DFT results

In3ScSi4O14 (space group C2) was studied in HSEsol (remark: doubtful: it includes the strain energy of another functional's geometry), where its energy relative to the composition-weighted average of In2Si2O7 and Sc2Si2O7 in their C2/m forms equals 2.374 meV/atom.
Within DFT (PBEsol), ScInSi2O7 (space group C2) is found to have an energy relative to the composition-weighted average of In2Si2O7 and Sc2Si2O7 in their C2/m forms of 3.454 meV/atom.